DFT results

Q: What does r2SCAN+rVV10 give for Y2NBr2Cl (space group #12) (at 300 kelvin)?
A: The cubic forces at classical thermal displacements percent of harmonic is 16, the four phonon percent of heat carrying phonons scattering is 5 and the tunnelling percent of conductivity is 4.